| Formula | Space group | System | Method | Remark | Result |
|---|---|---|---|---|---|
| cubic CoSi2 (cobalt silicide) | #225 | point defect O_{i}, in 1 bar H2O + 1 bar H2, provided no compound precipitates | RPBE on rescaled r²SCAN geometries | not checked against measurements | log₁₀ solubility of O (O/host atomic ratio) at 100 °C -22.8; log₁₀ solubility of O (O/host atomic ratio) at 400 °C -13.0; log₁₀ solubility of O (O/host atomic ratio) at 800 °C -8.3 |
| bare Pt(111) surface | - | ordered monolayer of the phosphonic acid C10H6F17O3P (R-PO(OH)2 → RPO3* + H2, R = 1H,1H,2H,2H-perfluorodecyl), packing density 3.75 molecules/nm², 1 per supercell | rev-vdW-DF2 | this kind of calculation missed its lab check; such tilts were far too large | tail-group tilt (from surface normal) 31 degrees |
| peracetic acid oxidation of the Si–C bond of the low-k organosilicate model cluster Si(OSiH3)2(OH)–CH3 in water | - | 1 M etchant, +3 explicit H2O, multi-step oxidation | PBE0-D3(BJ)/SMD//B3LYP-D4 | this method missed its lab check; the change with temperature is unreliable | log10 of the reaction rate per bond in 1/s from the Eyring equation at 80 °C with 1 M etchant -9.4 |
| rutile GeO2 | P42/mnm | Si on Ge's site next to a vacancy of Ge, charge -3, spin 1/2, about C1 symmetry, nucleus: Ge with 6 O at 1.88 to 1.93 Å, 3.16 Å from the atom with the most spin | DD-PBE0 on HSE06 geometries | the isotropic part lacks core polarization | isotropic ⁷³Ge hyperfine constant 2.05 MHz; ⁷³Ge dipolar hyperfine constant T (A∥ = a_iso + 2T) -0.10 MHz |
| hexagonal Os | #194 | [10-10] tensile deformation with full transverse and shear relaxation | PBEsol | not checked against measurements; in r2SCAN an instability sets in before the peak | engineering strain at the peak of the tensile stress–strain curve 17.5 % |
| wurtzite GaN | - | point defect O_{i}, charge -2, C3v symmetry, local vibrational mode: the 2nd highest of 3 found about its light atoms, in a phonon gap | r²SCAN | - | mode kinetic energy fraction on the defect O 0.47; largest single-atom fractional contribution to the mode kinetic energy among the 3 Ga neighbors 1.90 Å away from the O of the defect 0.08; 2nd highest kinetic energy distribution (KED) fraction among the 3 gallium atoms 1.90 Å from the defect's oxygen 0.08; fraction of the mode's kinetic energy on a Ga atom 1.90 Å from the defect's O atom (3rd largest fraction among 3 such atoms) 0.08; fraction of the mode's kinetic energy on a nearby N atom (largest contribution among 3 such atoms) 0.03; modal KE fraction (nearby N, 2nd highest value of 3) 0.03 |
| amorphous In-Ga-Zn oxide (In:Ga:Zn = 1:3:6) | - | Zn atom (bonded to 4 O; 3.07 Å from the defect) at interstitial H (charge +1; as a hydroxyl; nearest metals Zn at 2.3 Å, Zn at 2.4 Å, Ga at 2.5 Å, Zn at 2.6 Å and Ga at 2.7 Å) | r²SCAN | not checked against measurements; a learned potential made the glass; without the cell's charged background, about 0.2 eV higher per unit of positive charge; with the core hole its sign may differ | Zn 1s BE shift (initial state only) vs. mean Zn BE of the defect-free film -0.03 eV; Zn 1s binding energy shift in the initial-state approximation, relative to the same atom without the defect 0.14 eV |
| Zr(cyclo[C(CH2)CHCHCHCH])(CH3O)(MeCp)(CH3) adsorbed on Si-terminated ZrSi2(021) (axes c < a < b) | - | - | RPBE//rev-vdW-DF2 | the same calculation in rev-vdW-DF2 missed its lab check | formation energy w.r.t. Zr(s) + CH4(g) + H2O(g) + H2(g) 13.89 eV |
| unfunctionalized MgO(100) | - | ordered monolayer of the amine C10H6F17N (R-NH2 → RNH2*, R = 1H,1H,2H,2H-perfluorodecyl), packing density 3.79 molecules/nm², 2 per supercell | rev-vdW-DF2 | this kind of calculation missed its lab check; such changes were mostly too negative | coating-induced work function change Δφ from the vacuum level shift under flat-band conditions -0.40 eV |
| clean Ir(111) surface | - | N atom (in C8H20N2Si; bonded to 2 C and Si) of reacted SiH2(NEt2)2 (split into C8H20N2Si (on Ir) and 2 × H (on Ir)), surface concentration Γ = 0.63 nm⁻² | RPBE ΔSCF on r²SCAN+rVV10 geometries | its lab check passed, but had no case like this; other products may be lower | N 1s core-level binding energy (CLBE, Fermi-level reference, aligned to one measured peak) 398.06 eV |
| monoclinic HfO2 | #14 | point defect Se_{O}, charge +1, spin 1/2, on the O site with 3 Hf at a mean 2.08 Å, about C1 symmetry, nucleus: Se with 2 O at 2.44 to 2.55 Å and 4 Hf at 2.49 to 2.91 Å, part of the defect and with the most spin | PBEsol on HSE06 geometries | this charge is never the stable one | spin density integrated over the atom's Voronoi cell 0.477 electrons |
| tetragonal TiTaN2 (titanium tantalum nitride) | #141 | vacancy-assisted zinc migration, alloy with ordered site occupancy, diffusing atom at a N lattice site, forming a pair with a missing N atom | RPBE on r²SCAN geometries | not checked against measurements | solute–vacancy binding enthalpy at 0 K (positive when the pair is bound) 0.51 eV |
| clean (111)-oriented Cu2O surface | - | surface Cu atom (bonded to O; 2.9 Å below the adsorbate-free surface's top heavy atom; one of 3 alike) beside reacted AlMe2(OiPr) (split into C4H10AlO (on Cu and O) and CH3 (on O)), surface concentration Γ = 0.81 nm⁻² | HSE06 ΔSCF on r²SCAN+rVV10 geometries | its lab check passed, but had no case like this; another termination may be more stable; the surface is metastable, as it has a lower form; includes a rearrangement of the slab; other products may be lower; less sure for a transition metal in a compound | ΔE_B(Cu 2p3/2) relative to the substrate line 0.22 eV |
| InGaZnO4 in a low-density amorphous state at 5.24 g/cm³ | - | O vacancy holding one H (charge 0; as H on metal; the missing O was bonded to 2 Ga and 1 Zn; nearest metals Ga at 1.8 Å, Ga at 1.8 Å, In at 3.0 Å, Zn at 3.1 Å and Zn at 4.0 Å) | LAK on r²SCAN geometries | not checked against measurements; a learned potential made the glass; this form is never the stable one in HSE06 | standard deviation σ of the entire In, Ga and H hyperfine pattern in ESR 759.1 mT; rms width of the whole ESR spectrum from In, Ga and H hyperfine coupling with the dominant nucleus omitted 7.1 mT; spin PR (fraction of the ~170-atom supercell) 0.021 |
| tetragonal (P4mm) PbTiO3(001) sandwiched between short-circuited Cr(001) electrodes | - | 16 cation planes thick, ending in TiO2 below and PbO above, bcc Cr strained to fit the film, abrupt single-domain model, at the top electrode | PBEsol on r²SCAN+rVV10 geometries | the same calculation in r2SCAN+rVV10 missed its lab check; carriers spilled into the film in r2SCAN+rVV10, so barriers and fields reflect a pinned band edge, not the interface; sensitive to the k-mesh; includes any change in the interface's bonding | change in electron barrier height on polarisation reversal (pointing away from the electrode minus towards it) 0.02 eV |
| cubic HfN (hafnium nitride) | #225 | vacancy-assisted vanadium migration, substituting for Hf, as a complex with a vacant Hf site | PBEsol on r²SCAN geometries | the same calculation in r2SCAN missed its lab check | extrinsic diffusion activation energy (fixed vacancy concentration) 3.72 eV |
| WOCl4 on the Si-terminated tetragonal WSi2(112) surface at an initial I coverage of 5.6 atoms/nm² | - | supercell area of 1.24 nm² | RPBE//rev-vdW-DF2 | the same calculation in rev-vdW-DF2 missed its lab check on clean surfaces; the surface itself rearranges; the layer rearranges into a higher form than its reference, and a lower one may exist; the layer has a lower arrangement that the search missed; may include a further rebuilding of the surface | adsorption energy, with more negative values meaning stronger binding 1.26 eV |
| HfO2 on Al2O3 (both amorphous) | - | Al atom (bonded to 3 O at 1.76 to 1.80 Å and 1 Al at 2.72 Å; 1.6 Å from the defect's centre; 3.1 Å into the amorphous Al2O3 from the interface) at an O vacancy (charge 0; 3.1 Å into the amorphous Al2O3 from the interface) in a stack | r²SCAN ΔSCF on HSE06 geometries | atoms' shifts narrowly missed their lab check; one small model of the interface; the frozen core made Al's shifts 12% off in test molecules | Al 2p core-level shift relative to the same atom in the defect-free structure -0.55 eV |
| NH2/NH-terminated β-Si3N4(10-10) (4.5 NH2/nm², 4.5 NH/nm²) | - | etch step (*N)3SiF + HF(g) → (*N)2SiF2 + *NH (HF breaking the Si-N back bond), cell area 1.32 nm² | r²SCAN+rVV10 | charges from the smooth valence density | net Bader charge on the N atom involved in the reaction at the transition state -2.17 e; net Bader charge on the Si atom involved in the reaction at the transition state 3.11 e; net Bader charge on the F atom involved in the reaction at the transition state -0.80 e; net Bader charge on the H atom involved in the reaction at the transition state 0.59 e |
| reaction AlH3(N(CH3)3)* → AlH3* + N(CH3)3* on Al-terminated θ-CuAl2(001) precovered with 2.2 Me-amd per nm² | - | 1.83 nm² cell, Me-amd: N,N'-dimethylacetamidinate | r²SCAN+rVV10//rev-vdW-DF2 | the same calculation in rev-vdW-DF2 missed its lab check on clean surfaces' barriers; the layer has a lower arrangement that the search missed; the layer rearranges into a higher form than its reference, and a lower one may exist; no saddle, and the path may rise further | barrier along the proposed path, relative to the adsorbed reactant 0.95 eV; E_a,app along the proposed path (gas-phase reactant as reference) -0.32 eV |
| Si2N2O | Cmc21 | vanadium (V, which isn't a vacancy) on Si's site, net spin 0 μB at charge +1 and 1 μB at charge 0 | HISS + one-dimensional multiphonon theory with HSE06 coupling | depends on where the coupling is taken; such values missed their lab check badly, and real capture can be far faster | hole capture cross-section σ_p at 300 K via direct multiphonon emission, defect charge q = 0 before capture 1.6e-19 cm² |
| α-Al2O3 | - | (Hf_{Al} + Mg_{Al}) complex, charge 0, atom: Mg with 6 O at 1.90 to 2.14 Å, part of the defect | PBEsol ΔSCF on r²SCAN geometries | such values missed their lab check, which had only other elements; the frozen core may make Mg's shifts 10 to 20% too large | Mg 2p XPS chemical shift vs. Mg on the Al site (q = -1) 0.56 eV |
| regular Ge–O bond in the interfacial region of GeO2 on Ge(001) | - | 1.4 Å into the amorphous GeO2 from interface 1, total charge 0, reaction: Ge-O + H2 → Ge-H + H-O | r²SCAN | one path at one site in one model; may include a change elsewhere in the stack; not checked against measurements | forward reaction barrier 1.52 eV; backward barrier 1.71 eV; energy of reaction (final minus initial state) -0.18 eV |
| amorphous InZnO_x (In/Zn = 1/2) | - | O atom (bonded to 3 In and 1 Zn; 3.52 Å from the defect) at an O vacancy (charge 0; the missing O was bonded to 2 In and 2 Zn; nearest metals In at 1.5 Å, Zn at 1.9 Å, Zn at 2.4 Å, In at 2.5 Å and Zn at 2.9 Å) | LAK on r²SCAN geometries | such values missed their lab check; a learned potential made the glass; includes a lasting rearrangement of the glass | C_Q (e²qQ/h) of ¹⁷O -2.55 MHz |